Calculated properties

substitutional Si at a top-layer Al site of the Al-terminated θ-CuAl2(001) surface was studied in rev-vdW-DF2 (remark: this method missed its lab check on pure metals), where its substitution energy (Si taken from solid Si, Al returned to solid Al) equals 0.28 eV and its segregation energy (from the like site 4.7 Å deep, negative if this site is favored) equals -0.23 eV.